crystal & case & functional & directionally averaged lattice thermal conductivity κ$_l$ at room temperature from the phonon BTE with PBEsol force constants [W m⁻¹ K⁻¹] & lowest directional κ$_L$ at room temperature from the PBEsol phonon Boltzmann transport equation [W m⁻¹ K⁻¹] & ratio of highest to lowest directional lattice thermal conductivity at room temperature from the Boltzmann transport equation with PBEsol & average fractional linewidth Γ/ω at room temperature from the phonon BTE with PBEsol force constants [%] & κ$_C$/(κ$_P$ + κ$_C$) at room temperature (PBEsol phonon BTE) [%] \\
\hline
kesterite Ag$_{2}$GeS$_{4}$Zn & temperature: 300 & Boltzmann equation in PBEsol & 1.00 & 0.89 & 1.18 & 3.21 & 10.59 \\